crystal; case; functional; remark; C_Q (e²qQ/h) of ¹⁷O [MHz]
amorphous InGaZnO4; "O atom (bonded to 1 In and 2 Ga; 3.11 Å from the defect) (the lower in coupling of 2 such) at an O vacancy holding one H (charge -1; as H on metal; the missing O was bonded to 3 In and 1 Zn; nearest metals Zn at 1.6 Å, In at 1.9 Å, In at 2.4 Å, In at 2.4 Å and Ga at 3.5 Å)"; LAK on r2SCAN geometries; "such values missed their lab check; a learned potential made the glass; metals trap two of the electrons, and in HSE06 such forms are almost never as stable as charge +1"; 4.73